DFT results

| Formula | Space group | Theory | Volume [Å3/atom] |
|---|---|---|---|
| NbMoSiC3 | P3m1, trigonal | DFT (PBEsol) | 12.3 |